DFT results

| compound | space group | theory | remark | E_form [eV/atom] |
|---|---|---|---|---|
| LiMgAlO3 | Imm2, orthorhombic | LDA | doubtful: it includes the strain energy of another functional's geometry | -3.01 |
| LaAuOS | Cmme, orthorhombic | TPSS | doubtful: it includes the strain energy of another functional's geometry | -2.01 |